Simulation summary

Task: estimate the r²SCAN+rVV10 result for a surface Ti atom (bonded to 5 N, and to Si of the adsorbate; 0.1 Å below the adsorbate-free surface's top heavy atom) beside intact adsorbed SiCl2 on bare TiN(100) surface (adsorption density 0.86 nm⁻²).
Answer: distance from Ti to its nearest bonded N neighbour 1.99 Å, maximum Ti–N bond length 2.31 Å and bond length between surface Ti and adsorbate Si 2.48 Å